With r2SCAN+rVV10, we obtain for initially bare Si(100), with buckled dimers (p(2×2)), after adsorbing 6.8 F per nm² (1.18 nm² cell) a mean Bader charge before modification of surface Si bonded to 1 F of the added atoms of -0.01 e, a final-state mean Bader charge of surface silicon bonded to 1 added F of 0.89 e, a pre-modification average Si–Si back-bond distance (bonds that remain unbroken) at surface Si sites that bind 1 added F of 2.352 Å and an average backbond length to Si after the modification for surface Si bound to 1 of the added F (intact backbonds only) of 2.377 Å.
With r2SCAN+rVV10, we obtain for platinum (111) surface, bare before adsorption, with 5.0 × 10¹⁴ Cl atoms/cm² adsorbed (0.80 nm² cell) (remark: r2SCAN+rVV10's magnetism here may be an artefact) a mean Bader charge before modification of surface Pt bonded to 1 Cl of the added atoms of -0.05 e, a final-state mean Bader charge of surface platinum bonded to 1 added Cl of 0.11 e, a pre-modification average Pt–Pt back-bond distance (bonds that remain unbroken) at surface Pt sites that bind 1 added Cl of 2.782 Å and an average backbond length to Pt after the modification for surface Pt bound to 1 of the added Cl (intact backbonds only) of 2.790 Å.
Calculations on aminated monoclinic HfO2(001), with 3.8 bridging NH2 and 3.8 bridging OH per nm², after adsorbing 5.7 HCl per nm² (1.05 nm² cell) with r2SCAN+rVV10 (remark: a rebuilt layer, which a real surface needn't reach; the starting surface has a lower form) yield a mean Bader charge before modification of surface Hf bonded to 1 Cl of the added atoms of 2.68 e, a final-state mean Bader charge of surface hafnium bonded to 1 added Cl of 2.69 e, a mean length of the intact back bonds to N, O before the modification (surface Hf bonded to 1 Cl of the added atoms) of 2.134 Å and a mean length of the intact back bonds to N, O after the modification (surface Hf bonded to 1 Cl of the added atoms) of 2.133 Å.
With r2SCAN+rVV10, we obtain for O-adsorbed RuAl(110) (θ = 16.0 O/nm², initially adsorbate-free surface) (1.00 nm² cell) (remark: a rebuilt layer, which a real surface needn't reach; r2SCAN+rVV10's magnetism here may be an artefact) a mean net Bader charge before modification, lifted surface Al atoms bonded to 4 added O atoms of 2.07 e and a mean Bader charge on the modified surface, lifted Al bonded to 4 added O of 2.57 e.
With r2SCAN+rVV10, we obtain for HBr-adsorbed a-InGaZnO₄ (0.9 HBr/nm², initially bare surface) (1.16 nm² cell) (remark: one patch of a glass that a learned potential made) a mean Bader charge before modification of surface O bonded to 1 H of the added atoms of -1.19 e, a final-state mean Bader charge of surface oxygen bonded to 1 added H of -1.24 e, a mean length of the intact back bonds to Ga, In before the modification (surface O bonded to 1 H of the added atoms) of 1.888 Å and a mean length of the intact back bonds to Ga, In after the modification (surface O bonded to 1 H of the added atoms) of 2.012 Å.
Calculations on α-Al₂O₃(0001) bearing 15.3 bridging OH groups per nm², after uptake of 1.5 HF per nm² (1.37 nm² cell) with r2SCAN+rVV10 (remark: a rebuilt layer, which a real surface needn't reach) yield a mean net Bader charge before modification, lifted surface O atoms bonded to 1 added H atoms of -1.44 e and a mean Bader charge on the modified surface, lifted O bonded to 1 added H of -1.23 e.
With r2SCAN+rVV10, we obtain for a rearranged form of hydroxylated hexagonal La2O3(0001), with OH, after replacing 10.0 OH per nm² by Br (1.20 nm² cell) (remark: a rebuilt layer, which a real surface needn't reach) a mean Bader charge before modification of surface La bonded to 2 Br of the added atoms of 2.10 e, a final-state mean Bader charge of surface lanthanum bonded to 2 added Br of 2.07 e, a mean interatomic distance, prior to modification, along the La–O back bonds that stay intact, for surface La binding 2 added Br of 2.449 Å and a mean d(La–O) of intact back bonds, post-modification, surface La with 2 added Br of 2.358 Å.
Calculations on β-Si3N4(0001) with 6.0 F and 6.0 NH per nm², after adsorbing 4.0 HF per nm² (1.50 nm² cell) with r2SCAN+rVV10 (remark: a rebuilt layer, which a real surface needn't reach) yield a mean net Bader charge before modification, lifted surface N atoms bonded to 1 added H atoms of -2.01 e, a mean Bader charge on the modified surface, lifted N bonded to 1 added H of -1.61 e, an average pre-modification N–Si bond distance over the unbroken backbonds of lifted surface N coordinated to 1 added H of 1.693 Å and a mean d(N–Si) of intact back bonds after modification (lifted surface N bearing 1 added H) of 1.669 Å.
With r2SCAN+rVV10, we obtain for initially clean Ge(100)-p(2×2) with buckled dimers after adsorption of 9.4 Br atoms per nm² (1.28 nm² cell) (remark: a rebuilt layer, which a real surface needn't reach) a mean net Bader charge before modification, lifted surface Ge atoms bonded to 3 added Br atoms of 0.10 e and a mean Bader charge on the modified surface, lifted Ge bonded to 3 added Br of 1.17 e.
With r2SCAN+rVV10, we obtain for initially bare (110)-oriented InP after a surface uptake of 8.2 × 10¹⁴ HCl/cm² (1.47 nm² cell) (remark: a rebuilt layer, which a real surface needn't reach) a mean Bader charge before modification of surface P bonded to 1 H of the added atoms of -0.87 e, a final-state mean Bader charge of surface phosphorus bonded to 1 added H of -0.13 e, a mean interatomic distance, prior to modification, along the P–In back bonds that stay intact, for surface P binding 1 added H of 2.537 Å and a mean d(P–In) of intact back bonds, post-modification, surface P with 1 added H of 2.557 Å.
Calculations on restructured a-SiO₂ with F after adsorption of 1.4 HF molecules per nm² (1.45 nm² cell) with r2SCAN+rVV10 (remark: a rebuilt layer, which a real surface needn't reach; one patch of a glass that a learned potential made) yield a mean Bader charge before modification of surface O bonded to 1 H of the added atoms of -1.68 e, a final-state mean Bader charge of surface oxygen bonded to 1 added H of -1.45 e, a mean interatomic distance, prior to modification, along the O–Si back bonds that stay intact, for surface O binding 1 added H of 1.627 Å and a mean d(O–Si) of intact back bonds, post-modification, surface O with 1 added H of 1.612 Å.
Calculations on molybdenum (100) surface, bare before adsorption, with 5.1 × 10¹⁴ S atoms/cm² adsorbed (0.79 nm² cell) with r2SCAN+rVV10 (remark: r2SCAN+rVV10's magnetism here may be an artefact) yield a mean Bader charge before modification of surface Mo bonded to 2 S of the added atoms of -0.10 e, a final-state mean Bader charge of surface molybdenum bonded to 2 added S of 0.37 e, a pre-modification average Mo–Mo back-bond distance (bonds that remain unbroken) at surface Mo sites that bind 2 added S of 2.713 Å and an average backbond length to Mo after the modification for surface Mo bound to 2 of the added S (intact backbonds only) of 2.844 Å.
Calculations on initially bare Si0.5Ge0.5(100), with buckled dimers (p(2×2)), after adsorbing 13.1 Br per nm² (1.23 nm² cell) with r2SCAN+rVV10 (remark: a rebuilt layer, which a real surface needn't reach; one random arrangement of the alloy) yield a mean net Bader charge before modification, lifted surface Ge atoms bonded to 1 added Br atoms of -0.03 e, a mean Bader charge on the modified surface, lifted Ge bonded to 1 added Br of 0.34 e, an average pre-modification Ge–Si bond distance over the unbroken backbonds of lifted surface Ge coordinated to 1 added Br of 2.443 Å and a mean d(Ge–Si) of intact back bonds after modification (lifted surface Ge bearing 1 added Br) of 2.421 Å.
With r2SCAN+rVV10, we obtain for hydroxylated wurtzite ZnO(0001) carrying 5.6 μ-OH per nm², after 7.4 HCl per nm² were adsorbed (1.08 nm² cell) (remark: a rebuilt layer, which a real surface needn't reach; the polar slab has an unscreened field) a mean net Bader charge before modification, lifted surface Zn atoms bonded to 1 added Cl atoms of 1.34 e, a mean Bader charge on the modified surface, lifted Zn bonded to 1 added Cl of 1.30 e, an average pre-modification Zn–O bond distance over the unbroken backbonds of lifted surface Zn coordinated to 1 added Cl of 2.155 Å and a mean d(Zn–O) of intact back bonds after modification (lifted surface Zn bearing 1 added Cl) of 1.966 Å.
With r2SCAN+rVV10, we obtain for initially bare Ni(110), after adsorbing 5.9 H per nm² (0.68 nm² cell) (remark: its electronic state is in doubt) a mean Bader charge before modification of surface Ni bonded to 1 H of the added atoms of -0.03 e, a final-state mean Bader charge of surface nickel bonded to 1 added H of 0.05 e, a pre-modification average Ni–Ni back-bond distance (bonds that remain unbroken) at surface Ni sites that bind 1 added H of 2.443 Å and an average backbond length to Ni after the modification for surface Ni bound to 1 of the added H (intact backbonds only) of 2.444 Å.
Calculations on initially bare TiN(100), after adsorbing 11.2 H per nm² (0.71 nm² cell) with r2SCAN+rVV10 (remark: a rebuilt layer, which a real surface needn't reach) yield a mean net Bader charge before modification, lifted surface N atoms bonded to 3 added H atoms of -1.78 e, a mean Bader charge on the modified surface, lifted N bonded to 3 added H of -1.17 e, an average pre-modification N–Ti bond distance over the unbroken backbonds of lifted surface N coordinated to 3 added H of 2.119 Å and a mean d(N–Ti) of intact back bonds after modification (lifted surface N bearing 3 added H) of 2.252 Å.